{"formula": "alpha-Al2O3", "case": "tungsten incorporated on the aluminum sublattice, most favourable atomic arrangement for each defect charge", "xc": "DFT (r2SCAN)", "remark": "not checked against measurements", "(+2/+1) thermodynamic transition level above the valence band edge [eV]": 2.48, "d(E_T − E_V)/dp, +2/+1 level [meV/GPa]": -5, "pressure coefficient of the depth of the (+2/+1) charge transition level below the conduction band edge [meV/GPa]": 54}
{"formula": "free-standing (001) slab of polar orthorhombic (Pca21) Hf0.5Zr0.5O2 with 4 cation layers", "case": "bulk P_s along c, interleaved Hf and Zr atomic layers, nothing adsorbed, faces named from the direction of P_s as cut", "xc": "r2SCAN+rVV10", "remark": "not checked against measurements; the film left that phase as it relaxed, and what it became depends on the search", "average bond length d_avg in cation layer 1 counted from the face on the positive side of the polarization [angstrom]": 2.058, "average bond length d_avg in cation layer 2 counted from the face on the positive side of the polarization [angstrom]": 2.113, "average bond length d_avg in cation layer 3 counted from the face on the positive side of the polarization [angstrom]": 2.113, "average bond length d_avg in cation layer 4 counted from the face on the positive side of the polarization [angstrom]": 2.058}
{"formula": "bare wz-ZnO(10-10)", "case": "reaction Zn* + Htfac(g) → Zn(tfac)* + H* (on O) (tfac = trifluoroacetylacetonate) at a top Zn atom (originally bonded to 3 O), 1.34 nm² surface cell", "xc": "r2SCAN+rVV10", "remark": "not checked against measurements", "ligand uptake energy (negative = exothermic) [eV]": -2.49}
{"formula": "the gas-phase reaction ZnMe(OtBu) → ZnMe(OH) + Me2C=CH2", "xc": "ωB97M-V//PBE0-D3(BJ)", "remark": "not checked against measurements", "one-step enthalpy of the transition state relative to the reactants at 298 K [kJ mol⁻¹]": 252.6, "G_TS − G_reactants at 298 K and 1 bar, single step [kJ mol⁻¹]": 250, "G_TS − G_reactants at 500 K and 1 bar, single step [kJ mol⁻¹]": 248, "G_TS − G_reactants at 700 K and 1 bar, single step [kJ mol⁻¹]": 246}
{"formula": "hydrogen-terminated silicon (110) surface with one H atom on each topmost Si", "case": "reaction Si-H* + SiHCl3 → Si-SiCl3* + H2, 1.25 nm² supercell", "xc": "r2SCAN+rVV10", "remark": "this method missed its lab check on barriers", "reaction barrier from the adsorbed state [eV]": 2.51, "E_TS relative to the separated reactants [eV]": 2.22}
{"formula": "two-atom system of uncharged Cu and Zr in free space", "case": "lowest-energy electronic solution found, classical scattering integral over the repulsive part of the pair potential, Cu impact on Zr at rest, energy as E_lab", "xc": "scalar-relativistic r2SCAN", "remark": "not checked against measurements", "S_n at 170 eV [eV Å²]": 314, "S_n at 509 eV [eV Å²]": 596, "S_n at 1697 eV [eV Å²]": 1130, "S_n at 5090 eV [eV Å²]": 1810}
{"formula": "an adlayer of NO on Mo(321)", "case": "1.11 nm² cell", "xc": "rev-vdW-DF2", "remark": "at best metastable in rev-vdW-DF2", "eΦ at an adsorbate coverage of 0.9 per nm² [eV]": 4.65, "mean net charge per adsorbate from Bader analysis, coverage 0.9 per nm² [e]": -1.45, "eΦ at an adsorbate coverage of 3.6 per nm² [eV]": 5.33, "mean net charge per adsorbate from Bader analysis, coverage 3.6 per nm² [e]": -1.32}
{"formula": "β-Si3N4(0001) with 6.0 NH2 and 6.0 NH per nm²", "case": "reaction N-SiCl3* + N2H4 → N-SiCl2(NHNH2)* + HCl (co-reactant's ligand exchange; following N-H* + SiCl4 → N-SiCl3* + HCl; the grafted Si is bonded to one NH of the surface), 1.50 nm² cell", "xc": "transition-state theory on HSE06-D3(BJ)//r2SCAN+rVV10", "remark": "r2SCAN+rVV10 missed its lab check on barriers; the products lie above the transition state", "log10 of the surface reaction rate constant in s⁻¹, starting from the adsorbed state, at 300 °C": 7.4, "log10 of the surface reaction rate constant in s⁻¹, starting from the adsorbed state, at 400 °C": 8.3}